First-principles data

formula & space group & system & functional & a-axis length [Å] & cell length c [Å] & volumetric mass density [g/cm^3] & mean nearest-neighbour distance [Å] & minimum first-shell coordination distance d_min of Ga [Å] & distance from gallium to the furthest atom in its first coordination sphere [Å] \\
\hline
Ga4C3 & No. 166 & biaxial ε∥ = -0.8%, (0001) plane & hybrid DFT (HSE06) & 3.346 & 26.37 & 6.137 & 1.998 & 1.960 & 2.187 \\